{"compound": "ordered MgS₀.₄Se₀.₄Te₀.₂", "space_group": "R3m, no. 160", "method": "vdW-DF-C09", "volume per atom [Å³ per atom]": 27}
{"compound": "InGa3PSb2As", "space_group": "Pmm2", "method": "DFT-HSE06", "volume per atom [Å³ per atom]": 27}